Computed values

DFT-PBEsol gives Mn6C2O [Cmmm] a V/N of 9.9 Å³/atom.
DD-r²SCANH predicts that AlB4N5 [I-4] (+1.5% uniaxial strain along [001]) has a computed min. direct gap of 6.774 eV.
rVV10 predicts that C18H12Br4 [P-1] (at 6 GPa) has a computed electronic band gap of 1.05 eV.
r²SCAN+SOC gives UNi₄Zn [No. 216] (+2.4% biaxial strain in the (001) plane) a density of electronic states g(E) within roughly 0.2 eV on either side of the Fermi level of 1.264 states/eV per atom, an energy relative to the unstrained structure of 10.45 meV/atom and a ⟨σ_∥⟩ (tension positive) of 5.085 GPa.
DFT-HSE06 gives Sn3Se4 [C2/m] (-1% biaxial strain in the (001) plane) a density of electronic states g(E) within roughly 0.2 eV on either side of the Fermi level of 0.309 states/eV per atom.
DFT-r2SCAN predicts that ZrTaRu2 [P4/mmm] (-1.2% uniaxial strain along [100]) has a density of electronic states g(E) within roughly 0.2 eV on either side of the Fermi level of 0.752 states/eV per atom, a mean magnitude of the group velocity on the Fermi surface of 3.792 10⁵ m/s, an energy relative to the unstrained structure of 2.353 meV/atom and a uniaxial tensile stress (negative in compression) of -3.805 GPa.
MACE-MPA-0 (machine-learned potential) gives VAu₂ [No. 63] (+2.4% biaxial strain in the (010) plane) (remark: doubtful) an energy relative to the unstrained structure of 15.48 meV/atom and a ⟨σ_∥⟩ (tension positive) of 5.835 GPa.
HLE17 gives In₃BP₂As₂ [No. 35] a computed min. direct gap of 0.485 eV.
r²SCAN+SOC gives TaNb₂Mo₂W₆ [No. 8] (-2% biaxial strain in the (100) plane) a computed electronic band gap of 0.00 eV.
M06-SX gives ZnPd2In [Fm-3m] a V/N of 16.0 Å³/atom.
DFT-HSE06 predicts that LaNd₂SnO [No. 123] (+2% biaxial strain in the (001) plane, other dimensions held) has a computed electronic band gap of 0.00 eV.
HSE03 gives Nb₄W₅ [No. 139] a density of electronic states g(E) within roughly 0.2 eV on either side of the Fermi level of 0.544 states/eV per atom.
Stillinger-Weber (force field) predicts that Cd₂Hg₂SeTe₃ [No. 1] has a bulk modulus B_0 of 45 GPa.
DFT-PBEsol predicts that MnOs6Ga6 [Immm] (remark: doubtful: it relaxed to a cell whose proportions differ from the given one's by over 8%) has a magnetization M of 0.31 μ_B/atom.
DFT-r2SCAN predicts that Au₂In₂Sb [No. 164] (+1% biaxial strain in the (0001) plane) (remark: doubtful) has a d_max from Au to its first coordination shell of 2.993 Å.
DFT (LDA) predicts that Ti₃Ag₃Ir₂ [No. 166] has a density of electronic states g(E) within roughly 0.2 eV on either side of the Fermi level of 1.013 states/eV per atom.
DFT-HSE06 gives Mg₂ZnGe₂O₇ [No. 113] a computed electronic band gap of 4.14 eV.
HSE12 predicts that YbPdAs [No. 189] (remark: doubtful: the pseudopotential, basis or grid may have caused an error) has a density of electronic states g(E) within roughly 0.2 eV on either side of the Fermi level of 0.319 states/eV per atom.
optB88-vdW gives CH4P2O [P-421m] (at 3 GPa) an average electron effective mass of 1.04 m_e.
DFT-r2SCAN gives SrSc2ZrO6 [P4/mmm] an average electron effective mass of 0.85 m_e.
DFT-HSE06 gives MnFe3Co3 [Fmm2] (+2.4% uniaxial strain along [010]) a computed electronic band gap of 0.00 eV.
PET-MAD-S 1.6 (machine-learned potential) gives Pb₂GeHgTe₄ [No. 65] a formation enthalpy of -0.24 eV per atom.
DFT-r2SCAN predicts that WMo [No. 35] (+2% biaxial strain in the (001) plane) has a density of electronic states g(E) within roughly 0.2 eV on either side of the Fermi level of 0.501 states/eV per atom, an energy relative to the unstrained structure of 17.86 meV/atom and a ⟨σ_∥⟩ (tension positive) of 9.150 GPa.
PET-OMat-S (machine-learned potential) gives VPt₂Ge [No. 139] (remark: not the ground state) a V/N of 15.0 Å³/atom.
DFT-r2SCAN predicts that LiGaSnSe₄ [No. 39] has a computed electronic band gap of 1.29 eV.
DFT-PBEsol gives Mg₄NiPtS₈ [No. 12] (+0.8% uniaxial strain along [100]) an energy relative to the unstrained structure of 0.255 meV/atom and a uniaxial tensile stress (negative in compression) of 0.571 GPa.
WC predicts that GePb₅C₂ [No. 6] (remark: doubtful: it includes the strain energy of another functional's geometry) has a formation enthalpy of 0.60 eV per atom.
DFT-PBEsol gives LiIn₃ [No. 221] a D_calc of 6.525 g cm⁻³, an average nearest-neighbour interatomic distance of 3.162 Å, a length of lattice vector a of 4.472 Å and an average Li-site bond length (12 nearest neighbors) of 3.162 Å.
rev-vdW-DF2 gives Sn₃S₃Se₂Te [No. 156] a V/N of 25.4 Å³/atom.
DFT-HSE06 predicts that LiAlSiS₄ [No. 82] has a computed min. direct gap of 4.728 eV.
DFT-HSE06 predicts that La2ScAlO6 [R-3] has a formation enthalpy of -3.60 eV per atom.
DFT-PBEsol predicts that Sc₅Au₃ [No. 123] has a frequency of the lowest Γ-point optical mode (negative values denote imaginary frequencies) of 47.47 cm-1.